In experiments on BiOF (E0_1 type, P4/nmm), the density is 9.1 g/cm³.
Task: estimate the HSE result for rhombohedral BiOF (bismuth oxide fluoride) in R-3m, No. 166.
Answer: lattice constant a 3.983 Å, lattice constant c 20.42 Å, density 8.664 g/cm³, mean distance to the nearest neighbour 2.302 Å, shortest distance from O to its first shell of neighbours 2.205 Å and longest distance from O to its first shell of neighbours 2.401 Å

Task: estimate the r²SCAN+D3(BJ) result for triclinic AsF4 in P1, No. 1.
Answer: lattice constant a 4.704 Å, lattice constant b 4.734 Å, lattice constant c 6.739 Å, density 3.682 g/cm³, mean distance to the nearest neighbour 1.740 Å and shortest distance from As to its first shell of neighbours 1.713 Å

Q: What does HSE06+D3 give for monoclinic indium aluminum chloride InAlCl6 in C2, No. 5 (uniaxial [100] strain of +0.5%)?
A: The lattice constant a is 6.256 Å, the lattice constant b is 10.76 Å, the lattice constant c is 6.393 Å, the density is 2.892 g/cm³, the mean distance to the nearest neighbour is 2.354 Å and the shortest distance from Al to its first shell of neighbours is 2.330 Å.

When unstrained SnTe (rock salt, Fm-3m) is measured, the density is 6.44 g/cm³ (300 K).
Q: What does r²SCAN+rVV10 give for orthorhombic SnTe (tin(II) telluride) in Pnma, No. 62 (uniaxial [010] strain of +0.5%)?
A: The lattice constant a is 12.27 Å, the lattice constant b is 4.448 Å, the lattice constant c is 4.752 Å, the density is 6.311 g/cm³, the mean distance to the nearest neighbour is 2.949 Å and the shortest distance from Te to its first shell of neighbours is 2.949 Å.

Q: What does r²SCAN give for hexagonal PtCu6In intermetallic in P-6m2, No. 187 (pressure: 2.5 GPa)?
A: The lattice constant a is 5.279 Å, the lattice constant c is 4.282 Å, the density is 11.11 g/cm³, the mean distance to the nearest neighbour is 2.572 Å, the shortest distance from Cu to its first shell of neighbours is 2.509 Å and the longest distance from Cu to its first shell of neighbours is 2.770 Å.

Task: estimate the r²SCAN result for tetragonal MnIrPt6 intermetallic in I4/mmm, No. 139 ((001)-plane biaxial strain: -1.2%).
Answer: lattice constant a 5.474 Å, lattice constant c 7.929 Å, density 19.82 g/cm³, mean distance to the nearest neighbour 2.737 Å, shortest distance from Pt to its first shell of neighbours 2.737 Å and longest distance from Pt to its first shell of neighbours 2.770 Å

Q: What does GGA-PBE give for LaVRhSn4 in Pnma?
A: The lattice constant a is 19.28 Å, the lattice constant b is 4.681 Å and the lattice constant c is 7.143 Å.

Task: estimate the r²SCAN result for trigonal Cd4Zn4Se7Te in P3m1, No. 156.
Answer: lattice constant a 4.189 Å, lattice constant c 27.85 Å, density 5.458 g/cm³ and mean distance to the nearest neighbour 2.536 Å